Simulation summary

According to r2SCAN, Cs2Ba2TiNb2O10 [Cmce] has a volume of 16.9 Å³/atom.

According to r2SCAN, HfN2 [R-3m, No. 166] (NM calculation) has a volume of 11.6 Å³/atom.

According to r2SCAN, La7Pd3 [P63mc] has a volume of 30.8 Å³/atom.

At the r2SCAN level, Bi2MgSe4 [Imma, No. 74] shows a volume of 27.3 Å³/atom.